Simulation summary

r2SCAN+U run on Na₂Mn(SeO₄)₂·2H₂O (space group P2₁/c) finished: largest spin moment within a sphere = 4.27 μB, best other order less best altermagnet = -3.3 meV per magnetic atom
r2SCAN+rVV10 run on AgMnP₂S₆ (space group C2) finished: largest spin moment within a sphere = 3.85 μB
r²SCAN run on ScMnIn₅ (space group P4/mmm) finished: largest spin moment within a sphere = 3.61 μB
r²SCAN run on Ti₆CuGa₂ (space group P6̄2m) finished: largest spin moment within a sphere = 0.60 μB
r2SCAN+U run on CsCu₃Zn₂V₂O₁₀Cl (space group C2) finished: largest spin moment within a sphere = 0.67 μB
r²SCAN run on alpha-VIr (space group Cmmm) finished: largest spin moment within a sphere = 0.23 μB
r²SCAN run on HfV₃Ga₂N₂ (space group P3m1) finished: largest spin moment within a sphere = 1.02 μB
r²SCAN run on KFeNpN₃ (space group P1̄) finished: largest spin moment within a sphere = 2.45 μB
r2SCAN+U run on NiAu₂AlO₆ (space group C2/c) finished: largest spin moment within a sphere = 0.99 μB
r²SCAN run on TiFeB₃ (space group Cmcm) finished: largest spin moment within a sphere = 2.15 μB
r2SCAN+rVV10 run on MgMn3Te4 (space group P-4m2) finished: largest spin moment within a sphere = 4.35 μB
r2SCAN+U run on NiSnSbO6 (space group C2/c) finished: largest spin moment within a sphere = 1.75 μB
r2SCAN+rVV10 run on KTl₂TcI₈ (space group P2/m) finished: largest spin moment within a sphere = 2.04 μB
r2SCAN+U run on Fr2TlFeO4 (space group I-4) finished: largest spin moment within a sphere = 3.73 μB
r²SCAN run on CrAl₃ (space group Pmmn) finished: largest spin moment within a sphere = 2.80 μB, best other order less best altermagnet = -185 meV per magnetic atom
r2SCAN+U run on NiSb(PO₄)₂ (space group P2₁/m) finished: largest spin moment within a sphere = 1.72 μB